Computed values

Calculations on ordered Mg0.5Zn0.5Te (No. 122) (temperature: 300) with Boltzmann equation in r²SCAN+rVV10 yield a mean κ_lat at T = 300 K obtained by solving the phonon Boltzmann equation with r2SCAN force constants of 11.70 W/(m K), a smallest eigenvalue of the κL tensor at 300 K (r2SCAN-BTE) of 11.63 W/(m K), a κL anisotropy (max/min) at 300 K from the r²SCAN phonon BTE of 1.02, a mean phonon Γ/ω at 300 K (r2SCAN BTE) of 1.01 % and a relative coherence contribution to the lattice thermal conductivity at 300 K (BTE, r2SCAN) of 1.08 %.
Calculations on GeSiTe3 (No. 146) (temperature: 300) with Boltzmann equation in r²SCAN+rVV10 yield a mean κ_lat at T = 300 K obtained by solving the phonon Boltzmann equation with r2SCAN force constants of 0.81 W/(m K), a smallest eigenvalue of the κL tensor at 300 K (r2SCAN-BTE) of 0.45 W/(m K), a lattice thermal conductivity anisotropy κ_max/κ_min at 300 K (dispersion-corrected r2SCAN) of 2.19, a mean phonon Γ/ω (r2SCAN+vdW, 300 K) of 2.1 % and a relative coherence contribution to the lattice thermal conductivity at 300 K (BTE, r2SCAN) of 10.00 %.
With Boltzmann equation in r²SCAN+rVV10, we obtain for CuZnBeInSe4 (No. 82) (temperature: 300, grain: 20) a mean κ_lat at T = 300 K obtained by solving the phonon Boltzmann equation with r2SCAN force constants of 8.08 W/(m K), a smallest eigenvalue of the κL tensor at 300 K (r2SCAN-BTE) of 7.45 W/(m K), a κL anisotropy (max/min) at 300 K from the r²SCAN phonon BTE of 1.13, a mean phonon Γ/ω at 300 K (r2SCAN BTE) of 1.06 %, a relative coherence contribution to the lattice thermal conductivity at 300 K (BTE, r2SCAN) of 1.12 % and an average κ_lat (r2SCAN+vdW, 300 K, grain size 20 nm) of 1.83 W/(m K).
With Boltzmann equation in r²SCAN, we obtain for MgZrO3 (R-3) (temperature: 300) a mean κ_lat at T = 300 K obtained by solving the phonon Boltzmann equation with r2SCAN force constants of 8.96 W/(m K), a κ_lat along the lowest-conductivity axis (T = 300 K, r²SCAN) of 8.79 W/(m K), a maximum-to-minimum directional phonon thermal conductivity ratio at 300 K from the r²SCAN functional of 1.06, an average frequency-normalised phonon broadening at 300 K at the r2SCAN level of 1.9 % and a relative coherence contribution to the lattice thermal conductivity at 300 K (BTE, r2SCAN) of 4.52 %.
With Boltzmann equation in r²SCAN, we obtain for Na2ZnSnO4 (No. 7) (temperature: 300, grain: 20) a mean κ_lat at T = 300 K obtained by solving the phonon Boltzmann equation with r2SCAN force constants of 6.72 W/(m K), a smallest eigenvalue of the κL tensor at 300 K (r2SCAN-BTE) of 5.71 W/(m K), a κL anisotropy (max/min) at 300 K from the r²SCAN phonon BTE of 1.31, a mean phonon Γ/ω at 300 K (r2SCAN BTE) of 1.88 %, a relative coherence contribution to the lattice thermal conductivity at 300 K (BTE, r2SCAN) of 4.35 % and an average lattice thermal conductivity at 300 K for a grain size of 20 nm (r2SCAN) of 2.82 W/(m K).
With Boltzmann equation in r²SCAN+rVV10, we obtain for Cs2Zn3SnP4 (No. 21) (temperature: 300) a mean κ_lat at T = 300 K obtained by solving the phonon Boltzmann equation with r2SCAN force constants of 2.01 W/(m K), a κ_lat along the lowest-conductivity axis (T = 300 K, r2SCAN+rVV10) of 1.42 W/(m K), a lattice thermal conductivity anisotropy κ_max/κ_min at 300 K (dispersion-corrected r2SCAN) of 1.66, a mean phonon Γ/ω (r2SCAN+vdW, 300 K) of 3.5 % and a relative coherence contribution to the lattice thermal conductivity at 300 K (BTE, r2SCAN) of 8.00 %.
With Boltzmann equation in r²SCAN, we obtain for ZnBe2Se3 (No. 44) (temperature: 300) a mean κ_lat at T = 300 K obtained by solving the phonon Boltzmann equation with r2SCAN force constants of 23.75 W/(m K), a smallest eigenvalue of the κL tensor at 300 K (r2SCAN-BTE) of 19.98 W/(m K), a κL anisotropy (max/min) at 300 K from the r²SCAN phonon BTE of 1.44 and an average frequency-normalised phonon broadening at 300 K at the r2SCAN level of 0.5 %.
Calculations on Zn2SiTe4 (I-42m) with Boltzmann equation in r²SCAN yield a mean κ_lat at T = 300 K obtained by solving the phonon Boltzmann equation with r2SCAN force constants of 5.44 W/(m K), a smallest eigenvalue of the κL tensor at 300 K (r2SCAN-BTE) of 4.70 W/(m K), a κL anisotropy (max/min) at 300 K from the r²SCAN phonon BTE of 1.47, a mean phonon Γ/ω at 300 K (r2SCAN BTE) of 1.00 % and a relative coherence contribution to the lattice thermal conductivity at 300 K (BTE, r2SCAN) of 1.00 %.
With Boltzmann equation in r²SCAN+rVV10, we obtain for CuTaS3 (No. 62) (temperature: 300, grain: 20) a mean κ_lat at T = 300 K obtained by solving the phonon Boltzmann equation with r2SCAN force constants of 8.60 W/(m K), a smallest eigenvalue of the κL tensor at 300 K (r2SCAN-BTE) of 4.38 W/(m K), a κL anisotropy (max/min) at 300 K from the r²SCAN phonon BTE of 3.85, a mean phonon Γ/ω at 300 K (r2SCAN BTE) of 1.70 %, a relative coherence contribution to the lattice thermal conductivity at 300 K (BTE, r2SCAN) of 1.00 % and a κl,avg at T = 300 K and grain size d = 20 nm from r²SCAN Boltzmann transport calculations of 2.09 W/(m K).
Calculations on ordered Mg0.5Hg0.5Te (No. 122) (temperature: 300) with Boltzmann equation in r²SCAN+rVV10 yield a mean κ_lat at T = 300 K obtained by solving the phonon Boltzmann equation with r2SCAN force constants of 0.71 W/(m K), a smallest eigenvalue of the κL tensor at 300 K (r2SCAN-BTE) of 0.71 W/(m K), a κL anisotropy (max/min) at 300 K from the r²SCAN phonon BTE of 1.02, a mean phonon Γ/ω at 300 K (r2SCAN BTE) of 4.92 % and a relative coherence contribution to the lattice thermal conductivity at 300 K (BTE, r2SCAN) of 11.88 %.
Calculations on ZnAlON (Pmn21) (temperature: 300) with Boltzmann equation in r²SCAN yield a mean κ_lat at T = 300 K obtained by solving the phonon Boltzmann equation with r2SCAN force constants of 35.39 W/(m K), a κ_lat along the lowest-conductivity axis (T = 300 K, r²SCAN) of 26.7 W/(m K), a κL anisotropy (max/min) at 300 K from the r²SCAN phonon BTE of 1.62, a mean phonon Γ/ω at 300 K (r2SCAN BTE) of 0.72 % and a relative coherence contribution to the lattice thermal conductivity at 300 K (BTE, r2SCAN) of 0.38 %.
Calculations on CaLa2Se4 (No. 227) (temperature: 300, grain: 50) with Boltzmann equation in r²SCAN+rVV10 yield a mean κ_lat at T = 300 K obtained by solving the phonon Boltzmann equation with r2SCAN force constants of 2.92 W/(m K), a smallest eigenvalue of the κL tensor at 300 K (r2SCAN-BTE) of 2.92 W/(m K), a κL anisotropy (max/min) at 300 K from the r²SCAN phonon BTE of 1.00, a mean phonon Γ/ω at 300 K (r2SCAN BTE) of 1.40 %, a relative coherence contribution to the lattice thermal conductivity at 300 K (BTE, r2SCAN) of 8.06 % and an average κ_lat (r2SCAN+vdW, 300 K, grain size 50 nm) of 1.6 W/(m K).